Q: What does r2SCAN meta-GGA give for Al₂CsF₇ [P4/mmm, #123]?
A: The total magnetic moment per atom is 0.00 μB/atom.

Q: What does r²SCAN+DMFT on the frontier bands at 600 K, paramagnetic give for Na₂O₆RhTe [R3, #146] (bands: r2scan, kelvin: 600)?
A: The paramagnetic gap from DMFT on the frontier bands is 2.7 eV and the long-time local moment m_z (frontier-band DMFT, PM phase) is 1 Bohr magnetons.